DFT results

Within r²SCAN, Rh_i in amorphous Ga₂O₃ (charge +2, mean over cells) (remark: a learned potential made the glass) is found to have a Rh Bader charge, initial configuration of migration of 0.96 e, a total spin magnetic moment at the initial NEB endpoint of 1 μ_B, a d_NN(Rh) in the initial state of migration of 1.94 Å and a lattice strain energy of the amorphous network before the migration jump of 2.88 eV. Within r²SCAN, Rh on N's site in TaN [P-62m] is found to have a net Bader charge of rhodium of -1.22 e, a Rh site moment, m(Rh) of 0 μ_B, a relaxation volume ΔV_rel of 14.7 Å3, a minimum Rh-Ta distance of 2.25 Å and a minimum Rh-N distance of 2.79 Å.